Simulation summary

With r²SCAN, we obtain for Cd substituting for Zn (next to 1 Ni and 2 Zn) in La2NiZn3 in Pmm2 (1 in 12) a cell length a of 3.807 angstrom, a cell length b of 4.529 angstrom, a lattice constant c of 7.699 angstrom, an average distance from the dopant site to its 3 nearest neighbors of 2.699 angstrom and a volume change per atom of 1.164 %.